First-principles data

Compound, System, Functional, Density of states within about 0.4 eV of the Fermi level [states/eV per atom]
r-TiAl2, "Li incorporated on the Ti sublattice (Li_Ti), on 1 of 8 sublattice sites", BEEF-vdW, 0.456